First-principles data

Ir-on-Ir(111) thermal ALD recipe with the dosing order (MeCp)Ir(1,5-COD) → (CH₃)₂NNH₂, doses: 10 Pa for 2 s then 100 Pa for 10 s, with 5 s purges, cod: 1,5-cyclooctadiene by a mean-field microkinetic model on rev-vdW-DF2 (worse than guessing on published processes) (remark: this model missed its lab check; the model has no sink for the precursor's carbon, so any that stays limits growth; no growth of Ir, with solid C favoured; that may be false, as this functional puts deposition too far uphill; not yet steady) => net Ir growth per cycle (300 °C) 0.027 atoms/nm²